compound	system	functional	remark	log10 γ (reaction probability per gas-phase collision with the surface, no blocking by the layer, 300 °C)
elementary step MoO₂I₂* → MoO₂I* + I* on NH-covered Mo(321) with 12.6 preadsorbed NH per nm²	surface cell area 1.11 nm²	harmonic transition-state theory on RPBE//rev-vdW-DF2	may be too fast, as any rise to the separated fragments isn't counted	0.0